Rb4Te3Se [Pm]
functional: DFT (r2SCAN)
computed band gap: 1.16 eV

Zr3S4Te2 [P3m1], at 1.5 GPa
functional: MS0
computed band gap: 0.00 eV

Cu5Hg2Al [I4/mmm]
functional: DFT (LDA)
computed band gap: 0.00 eV

TaNiGa2 [P4/mmm]
functional: TM
computed band gap: 0.00 eV

TiMn2Te6 [C2/m], +1.5% shear strain between [010] and [001]
functional: rev-vdW-DF2
computed band gap: 0.00 eV

triclinic C10H18Br2N4Se2Sn [P-1, no. 2]
functional: HSE06+D3(BJ)
computed band gap: 4.37 eV

monoclinic calcium orthovanadate [C2/m, no. 12], [010] axis strained by -2.25%, remaining dimensions unchanged
functional: evGW@r2SCAN
computed band gap: 6.96 eV
lab value: unstrained Ca3V2O8 (R3c): optical gap 3.5 eV (fundamental absorption boundary, optical absorption)

tetragonal ordered HfGe0.5Si0.5O4 [I-4, no. 82]
functional: HSE06@PBE
computed band gap: 6.57 eV

tetragonal K2Ca2SbBi [P4mm, no. 99]
functional: CAM-B3LYP
computed band gap: 4.17 eV

orthorhombic HfVNi4Si4 [Cmmm, no. 65]
functional: DFT (LDA)
computed band gap: 0.00 eV

hexagonal Sc3P2Bi [P6_3/mmc, no. 194]
functional: DFT (PBEsol)
computed band gap: 0.00 eV

Al5InP2As4 [P3m1], +2% uniaxial strain along [1-100]
functional: hybrid DFT (HSE06)
computed band gap: 1.38 eV

CI4 [I-42m], -1.6% uniaxial strain along [110]
functional: HSE06+D3
computed band gap: 2.20 eV

orthorhombic ordered In0.5Ga0.5As0.5Sb0.5 [Pmmn, no. 59]
functional: N12
computed band gap: 0.00 eV

Ni6SiGe [P4/mmm], P4/mmm order with 67% unlike pairs
functional: DFT (r2SCAN)
computed band gap: 0.00 eV

tetragonal LaPdGa2Si [I4mm, no. 107]
functional: hybrid DFT (HSE06)
computed band gap: 0.00 eV

tetragonal FrK2NbO4 [I-42m, no. 121]
functional: B3PW91
computed band gap: 5.50 eV

trigonal ScHf2N3 [P-3m1, no. 164]
functional: AM05
computed band gap: 0.00 eV

orthorhombic Mn3Co2PtNi2 [Fmm2, no. 42]
functional: DFT (PBEsol)
remark: doubtful
computed band gap: 0.00 eV

orthorhombic V3Cu [Cmmm, no. 65]
functional: PBEsol+DMFT
computed band gap: 0.00 eV

monoclinic CaPdGe [P2_1/c, no. 14], in the CaPdSi lattice
functional: MS0
computed band gap: 0.00 eV

cubic magnesium silicide [Fm-3m, no. 225], uniaxial strain ∥ [111]: +2.4%
functional: DFT (PBEsol)
remark: doubtful: the gap is so narrow that the bands may be crossed or inverted
computed band gap: 0.04 eV
lab value: unstrained Mg2Si (cubic, Fm-3m): band gap 0.77 eV

monoclinic CoSnTe [P2_1/c, no. 14]
functional: hybrid DFT (HSE06)
computed band gap: 0.28 eV

orthorhombic Ga2InP2As [Pmm2, no. 25]
functional: hybrid DFT (HSE06)
computed band gap: 1.56 eV